{"compound": "Li2 S1", "space_group": "P63/mmc", "method": "r²SCAN+D4 with the gap of HSE06", "shortest wavelength at which a waveguide's dispersion is anomalous [nm]": 724}
{"compound": "Fe1 La2 N2", "space_group": "I4/mmm", "method": "r2SCAN meta-GGA", "theoretical band gap [eV]": 0.00}
{"compound": "O3 Ti1 Tl2", "space_group": "Pnma", "method": "G0W0 with spin-orbit coupling", "theoretical band gap [eV]": 3.25}
{"compound": "(100)-oriented H1 Nd1 O2 surface", "space_group": "P21", "method": "r²SCAN+rVV10", "surface energy [J/m²]": 0.65}
{"compound": "Ba3BiN", "space_group": "P63/mmc", "method": "r²SCAN+rVV10", "formation energy [eV per atom]": -1.09}
{"compound": "orthorhombic RuB2", "system": "start: r²SCAN", "method": "G0W0@r²SCAN", "quasiparticle weight Z at the Fermi level by G0W0 from r2SCAN": 0.72, "narrowing of the bands at the Fermi level by G0W0 from r2SCAN [%]": -1, "occupied bandwidth by G0W0 from r2SCAN [eV]": 14.62}
{"compound": "Be5 Pt1 Te6", "space_group": "P-4m2", "system": "temperature: 300", "method": "Boltzmann equation in r²SCAN", "mean lattice thermal conductivity in r2SCAN at 300 K [W/(m K)]": 23.4, "lattice thermal conductivity in its worst direction at 300 K by the Boltzmann equation in r2SCAN [W/(m K)]": 7.21, "ratio of the best direction's lattice thermal conductivity to the worst's at 300 K by the Boltzmann equation in r2SCAN": 4.37, "mean width of the phonons, as a share of their frequency, at 300 K by the Boltzmann equation in r2SCAN [%]": 0.27, "share of the lattice thermal conductivity that is tunnelling between modes at 300 K by the Boltzmann equation in r2SCAN [%]": 0.65}
{"compound": "Hg1 Na2 O4 Si1", "space_group": "I-4", "method": "r2SCAN meta-GGA", "shear modulus [GPa]": 24, "Young's modulus [GPa]": 65}
{"compound": "MgMo2S4", "space_group": "P-1", "method": "HSE06 hybrid DFT", "volume [Å³ per atom]": 17.1}
{"compound": "(011)-oriented Cu6 Lu1 O22 Ta7 surface", "space_group": "P2/c", "method": "r²SCAN+U", "remark": "may be polar", "surface energy [J/m²]": 1.15}
{"compound": "Cs1 F8 O1 P1", "space_group": "P21/m", "method": "HSE06 hybrid DFT", "theoretical least direct gap [eV]": 6.23}
{"compound": "Al20 P15 Si4", "space_group": "Pmma", "method": "r2SCAN meta-GGA", "volume [Å³ per atom]": 20.2}